HfN (Fm-3m), under [110] uniaxial tensile stress by RPBE (remark: past the first instability in r2SCAN) -> true stress at 20% tensile strain 38.9 GPa, true stress at 22.5% tensile strain 40.4 GPa, true stress at 25% tensile strain 40.7 GPa, true stress at 27.5% tensile strain 40.9 GPa, true stress at 30% tensile strain 41.1 GPa, true stress at 32.5% tensile strain 41.1 GPa
Si2N2O (Cmc21), Pd at an interstitial site, lowest-energy structure on the migration pathway by DFT-HSE06 (remark: a rival form or path lies close; not checked against measurements) -> Ω_rel for q = +1 with E_F at the valence-band maximum 0.8 Å3, relaxation volume ΔV_rel of the +1 charge state, Fermi energy at the conduction band edge 10.1 Å3
α-quartz SiO2(10-10) with 7.6 vicinal silanols per nm², ordered monolayer of the silanetriol C8H20O3Si (O-H* + R-Si(OH)3 → O-Si(OH)2R* + H2O, R = octyl), surface density 3.82 molecules per nm², 1 in each cell by BEEF-vdW on rev-vdW-DF2 geometries (remark: not checked against measurements; the silanes aren't cross-linked) -> average reaction energy per adsorbate (uncoated surface and gas as reference, negative = favourable) -0.85 eV
amorphous oxide with a metal composition of In:Ga:Zn = 1:3:6, Zn atom (neighbours O at 1.89 and 1.90 Å; nearest metal Zn at 2.63 Å; 1.75 Å from the defect) with the most spin in its sphere at an O vacancy with one H 4.0 Å away (charge 0; as H on metal; the missing O was bonded to 1 Ga and 3 Zn; the metals nearest to the vacant site are Zn at 1.6 Å, Zn at 1.7 Å, Zn at 1.8 Å, Zn at 3.5 Å and Zn at 3.5 Å) by DFT-r2SCAN (remark: a learned potential made the glass; this form is never the stable one in HSE06) -> s-like net spin within the atom's PAW radius 0.099 electrons, n_p↑ − n_p↓ within the atomic PAW sphere 0.071 electrons, local d spin magnetization in the PAW sphere 0.004 electrons